Calculated properties

Formula, System, Functional, Remark, Result
the aqueous cleavage of the Si-Ge bond of SiH(OH)2-GeH3 (a cluster model of SiGe) by F⁻, "3 further explicit waters, etchant at 1 mol/L, associative path", LC-ωPBE-D3(BJ)/SMD//B3LYP-D4, this method missed its lab check, "Gibbs energy of the reactant complex relative to the separated reactants (25 °C) 15.7 kJ/mol; Gibbs energy of the first transition state relative to the separated reactants (Si-F forms, 25 °C) 49.7 kJ/mol; Gibbs energy of the first intermediate relative to the separated reactants (adduct, 25 °C) 37.8 kJ/mol; Gibbs energy of the second intermediate relative to the separated reactants (with the bond broken and a new group on the center, 25 °C) 27.7 kJ/mol; Gibbs energy of the third transition state relative to the separated reactants (H transfer, 25 °C) 32.0 kJ/mol; Gibbs energy of the product complex relative to the separated reactants (25 °C) -57.9 kJ/mol"
cleavage of the Si–Cl bond in Si(SiH3)3–Cl (a cluster model of halogen-etched silicon) by HF in aqueous solution, "3 further explicit waters, etchant at 1 mol/L, associative path", ωB97M-V/C-PCM//B3LYP-D4, this method missed its lab check, "Gibbs energy of the reactant complex relative to the separated reactants (25 °C) 28.9 kJ/mol; Gibbs energy of the first transition state relative to the separated reactants (Si-F forms, 25 °C) 38.6 kJ/mol; Gibbs energy of the intermediate relative to the separated reactants (adduct, 25 °C) 26.8 kJ/mol; Gibbs energy of the product complex relative to the separated reactants (25 °C) 5.6 kJ/mol"
Si–C bond cleavage in Si(OH)F2-CH2SiH3 (SiC or SiCO cluster model) via acid hydrolysis with H3O⁺ in water, "3 further explicit waters, etchant at 1 mol/L, associative path", r2SCAN-D4/SMD//B3LYP-D4, "this method missed its lab check; probably too high, as the hydronium must stay beside the bond", "Gibbs energy of the reactant complex relative to the separated reactants (25 °C) 28.6 kJ/mol; Gibbs energy of the first transition state relative to the separated reactants (Si-O forms, 25 °C) 60.0 kJ/mol; Gibbs energy of the second transition state relative to the separated reactants (Si-C breaks and 3 H transfers, 25 °C) 169.9 kJ/mol; Gibbs energy of the product complex relative to the separated reactants (25 °C) -38.1 kJ/mol"
Si–N bond cleavage in Si(NH2)2F-NHSiH3 (silicon nitride cluster model) via acid hydrolysis with aqueous H3O⁺, "6 further explicit waters, etchant at 1 mol/L, associative path", r2SCAN-D4/SMD//B3LYP-D4, this method missed its lab check, "Gibbs energy of the reactant complex relative to the separated reactants (25 °C) -1.1 kJ/mol; Gibbs energy of the first transition state relative to the separated reactants (Si-O forms, 25 °C) 13.5 kJ/mol; Gibbs energy of the first intermediate relative to the separated reactants (adduct, 25 °C) -26.2 kJ/mol; Gibbs energy of the second intermediate relative to the separated reactants (adduct, 25 °C) -32.1 kJ/mol; Gibbs energy of the third transition state relative to the separated reactants (2 H transfers, 25 °C) -38.4 kJ/mol; Gibbs energy of the third intermediate relative to the separated reactants (adduct, 25 °C) -66.4 kJ/mol"
HF-induced Si–C bond scission in Si(OSiH3)2(OH)–CH3 (low-k OSG cluster model) in water, "3 further explicit waters, etchant at 1 mol/L, associative path", LC-ωPBE-D3(BJ)/SMD//B3LYP-D4, this method missed its lab check, "Gibbs energy of the reactant complex relative to the separated reactants (25 °C) 26.5 kJ/mol; Gibbs energy of the first transition state relative to the separated reactants (Si-F forms and 2 H transfers, 25 °C) 71.4 kJ/mol; Gibbs energy of the intermediate relative to the separated reactants (adduct, 25 °C) 64.7 kJ/mol; Gibbs energy of the second transition state relative to the separated reactants (Si-C breaks and H transfer, 25 °C) 174.4 kJ/mol; Gibbs energy of the product complex relative to the separated reactants (25 °C) -76.5 kJ/mol"
the aqueous cleavage of the Si-Si bond of Si(GeH3)(SiH3)(OH)-SiH3 (a cluster model of SiGe) by F⁻, "3 further explicit waters, etchant at 1 mol/L, associative path", ωB97M-V/C-PCM//B3LYP-D4, this method missed its lab check, "Gibbs energy of the reactant complex relative to the separated reactants (25 °C) 19.5 kJ/mol; Gibbs energy of the first transition state relative to the separated reactants (Si-F forms, 25 °C) 39.3 kJ/mol; Gibbs energy of the first intermediate relative to the separated reactants (adduct, 25 °C) 17.0 kJ/mol; Gibbs energy of the second transition state relative to the separated reactants (Si-Si breaks, 25 °C) 58.1 kJ/mol; Gibbs energy of the second intermediate relative to the separated reactants (with the bond broken and a new group on the center, 25 °C) 49.9 kJ/mol; Gibbs energy of the product complex relative to the separated reactants (25 °C) -60.1 kJ/mol"
Si–N bond cleavage by F⁻ in the silicon nitride cluster model Si(NH2)2(OH)-NH2 in aqueous solution, "3 further explicit waters, etchant at 1 mol/L, associative path", PBE0-D3(BJ)/SMD//B3LYP-D4, this method missed its lab check, "Gibbs energy of the reactant complex relative to the separated reactants (25 °C) 12.2 kJ/mol; Gibbs energy of the first transition state relative to the separated reactants (Si-F forms, 25 °C) 60.8 kJ/mol; Gibbs energy of the first intermediate relative to the separated reactants (adduct, 25 °C) 42.4 kJ/mol; Gibbs energy of the second transition state relative to the separated reactants (H transfer, 25 °C) 44.3 kJ/mol; Gibbs energy of the second intermediate relative to the separated reactants (adduct, 25 °C) 32.9 kJ/mol; Gibbs energy of the third transition state relative to the separated reactants (Si-N breaks and H transfer, 25 °C) 37.5 kJ/mol"
Si-N bond scission by aqueous H2SO4 in Si(NHSiH3)2F-NHSiH3 (a model cluster for Si3N4), "3 further explicit waters, etchant at 1 mol/L, its parts already together, associative path", PBE0-D3(BJ)/SMD//B3LYP-D4, this method missed its lab check, "Gibbs energy of the reactant complex relative to the separated reactants (25 °C) 7.9 kJ/mol; Gibbs energy of the first transition state relative to the separated reactants (Si-O forms and 2 H transfers, 25 °C) 26.3 kJ/mol; Gibbs energy of the intermediate relative to the separated reactants (adduct, 25 °C) 4.9 kJ/mol; Gibbs energy of the second transition state relative to the separated reactants (Si-N breaks, 25 °C) 21.4 kJ/mol; Gibbs energy of the product complex relative to the separated reactants (25 °C) -46.5 kJ/mol"
"cleavage of the Zn–O bond in the Zn(OH)(H2O)2–OZn(OH)(H2O)2 cluster (a model of In, Ga, Zn or Sn oxide, e.g. IGZO or ITO) by aqueous OH⁻", "3 further explicit waters, etchant at 1 mol/L, hydrolysis", PBE0-D3(BJ)/SMD//B3LYP-D4, "this method missed its lab check; includes the metal's uptake of water; the metal may hold too few waters; forms with a further bridge, which can be much lower, were left out", "Gibbs energy of the reactant complex relative to the separated reactants (25 °C) -38.5 kJ/mol; Gibbs energy of the transition state relative to the separated reactants (Zn-O forms and Zn-O breaks, 25 °C) 7.7 kJ/mol; Gibbs energy of the product complex relative to the separated reactants (25 °C) -27.3 kJ/mol"
"aqueous Ti(OH)2F-OTi(OH)3 + H2O2 reaction (Ti–O cleaved, etchant O–O bond preserved, TiO2 cluster model)", "3 further explicit waters, etchant at 1 mol/L, a path on which the metal first binds the new group", PBE0-D3(BJ)/SMD//B3LYP-D4, "this method missed its lab check; includes the metal's uptake of water; the metal may hold too few waters; forms with a further bridge, which can be much lower, were left out", "Gibbs energy of the reactant complex relative to the separated reactants (25 °C) -0.4 kJ/mol; Gibbs energy of the first transition state relative to the separated reactants (Ti-O forms, 25 °C) 10.6 kJ/mol; Gibbs energy of the first intermediate relative to the separated reactants (with the bond whole and a new group other than water on the metal, 25 °C) 0.5 kJ/mol; Gibbs energy of the second transition state relative to the separated reactants (H transfer, 25 °C) 8.2 kJ/mol; Gibbs energy of the second intermediate relative to the separated reactants (with the bond whole and a new group other than water on the metal, 25 °C) -1.4 kJ/mol; Gibbs energy of the third intermediate relative to the separated reactants (with the bond whole and a new group other than water on the metal, 25 °C) -50.3 kJ/mol"
aqueous-phase hydrolysis of the Si-N linkage by water in the Si(CH2SiH3)(OH)2-NHSiH3 cluster representing SiCN, "3 further explicit waters, in pure water, direct path with no adduct", PBE0-D3(BJ)/SMD//B3LYP-D4, this method missed its lab check, "Gibbs energy of the reactant complex relative to the separated reactants (25 °C) 7.8 kJ/mol; Gibbs energy of the transition state relative to the separated reactants (Si-O forms, Si-N breaks and 3 H transfers, 25 °C) 93.0 kJ/mol; Gibbs energy of the product complex relative to the separated reactants (25 °C) -23.0 kJ/mol"
aqueous cleavage of the Si-O bond of Si(OH)3-OAl(OH)3⁻ (a cluster model of a silicate of Al) by water, "3 further explicit waters, in pure water, associative path", PBE0-D3(BJ)/SMD//B3LYP-D4, "this method missed its lab check; includes the metal's uptake of water; the metal may hold too few waters; forms with a further bridge, which can be much lower, were left out", "Gibbs energy of the reactant complex relative to the separated reactants (25 °C) -6.7 kJ/mol; Gibbs energy of the first transition state relative to the separated reactants (Si-O forms and 2 H transfers, 25 °C) 103.0 kJ/mol; Gibbs energy of the intermediate relative to the separated reactants (adduct, 25 °C) 58.7 kJ/mol; Gibbs energy of the second transition state relative to the separated reactants (Si-O breaks, 25 °C) 60.7 kJ/mol; Gibbs energy of the product complex relative to the separated reactants (25 °C) 13.3 kJ/mol"
the aqueous cleavage of the Hf-O bond of Hf(OH)3-OAl(OH)2(H2O) (a cluster model of doped or mixed HfO2) by OH⁻, "3 further explicit waters, etchant at 1 mol/L, hydrolysis", PBE0-D3(BJ)/SMD//B3LYP-D4, "this method missed its lab check; includes the metal's uptake of water; the metal may hold too few waters; forms with a further bridge, which can be much lower, were left out", "Gibbs energy of the reactant complex relative to the separated reactants (25 °C) -92.1 kJ/mol; Gibbs energy of the transition state relative to the separated reactants (Hf-O breaks, 25 °C) -53.7 kJ/mol; Gibbs energy of the product complex relative to the separated reactants (25 °C) -86.3 kJ/mol"
aqueous reaction in which the HO2⁻ anion oxidizes the silicon–germanium bond of the SiGe model cluster Si(OH)3-GeH3, "3 further explicit waters, etchant at 1 mol/L, multistep oxidation", LC-ωPBE-D3(BJ)/SMD//B3LYP-D4, this method missed its lab check, "Gibbs energy of the reactant complex relative to the separated reactants (25 °C) -17.5 kJ/mol; Gibbs energy of the first transition state relative to the separated reactants (Si-O forms, 25 °C) 25.6 kJ/mol; Gibbs energy of the intermediate relative to the separated reactants (adduct, 25 °C) 8.8 kJ/mol; Gibbs energy of the second transition state relative to the separated reactants (Ge-O forms, Si-Ge breaks, O-O breaks and H transfer, 25 °C) 46.3 kJ/mol; Gibbs energy of the product complex relative to the separated reactants (25 °C) -463.2 kJ/mol"
the aqueous cleavage of the Ge-O bond of GeH2(SiH3)-OH (a cluster model of SiGe) by HF, "3 further explicit waters, etchant at 1 mol/L, associative path", r2SCAN-D4/SMD//B3LYP-D4, this method missed its lab check, "Gibbs energy of the reactant complex relative to the separated reactants (25 °C) 13.6 kJ/mol; Gibbs energy of the first transition state relative to the separated reactants (Ge-F forms and 4 H transfers, 25 °C) 50.9 kJ/mol; Gibbs energy of the intermediate relative to the separated reactants (adduct, 25 °C) 10.9 kJ/mol; Gibbs energy of the product complex relative to the separated reactants (25 °C) 10.6 kJ/mol"
In-Sb bond oxidation in an aqueous medium with H2O2 as the oxidizing agent (InSb represented by an InCl2(H2O)-SbH2 cluster), "3 further explicit waters, etchant at 1 mol/L, multistep oxidation", r2SCAN-D4/SMD//B3LYP-D4, this method missed its lab check; includes the metal's uptake of water; the metal may hold too few waters, "Gibbs energy of the reactant complex relative to the separated reactants (25 °C) 5.1 kJ/mol; Gibbs energy of the first transition state relative to the separated reactants (Sb-O forms, O-O breaks and 3 H transfers, 25 °C) 59.0 kJ/mol; Gibbs energy of the first intermediate relative to the separated reactants (with the bond whole and no new group other than water on the metal after the oxidant has split, 25 °C) -217.3 kJ/mol; Gibbs energy of the second transition state relative to the separated reactants (2 H transfers, 25 °C) -222.2 kJ/mol; Gibbs energy of the second intermediate relative to the separated reactants (with the bond whole and no new group other than water on the metal after the oxidant has split, 25 °C) -250.9 kJ/mol; Gibbs energy of the product complex relative to the separated reactants (25 °C) -283.9 kJ/mol"